Calculated properties

Within DFT-r2SCAN, ErNi4As2 (P42/mnm) is found to have a reflectance (450 nm) of 44 %, a reflectance (550 nm) of 47 %, a reflectance (633 nm) of 53 % and a reflectance (650 nm) of 53 %.
Within DFT-r2SCAN, Sc₅W₂C₇ (Cmmm, no. 65) is found to have a reflectance (450 nm) of 44 %, a reflectance (550 nm) of 42 %, a reflectance (633 nm) of 40 % and a reflectance (650 nm) of 39 %.